{"compound": "MoNiP2", "space_group": "P63/mmc", "system": "spin-orbit: if heavy", "method": "r2SCAN", "300 K resistivity of 8-nm-wide square nanowires from r2SCAN, corrected for spin-orbit interaction where applicable [μΩ·cm]": 41.2}
{"compound": "YNiSi2", "space_group": "Cmcm", "system": "spin-orbit: if heavy", "method": "r2SCAN", "300 K resistivity of 8-nm-wide square nanowires from r2SCAN, corrected for spin-orbit interaction where applicable [μΩ·cm]": 28.6}